Crystal	Case	Theory	Bond length from Ca to the ligand's O [Å]	Bond length from Ca to hydroxide [Å]	Shortest bond length from Ca to water [Å]	Longest bond length from Ca to water [Å]
[Ca(NO3)(OH)(H2O)5] in water	distorted pentagonal bipyramidal, singlet, ligand bound by 1 O; ligand, in any protonation state: nitrate	B3LYP-D4/C-PCM with no outer waters	2.499	2.292	2.399	2.590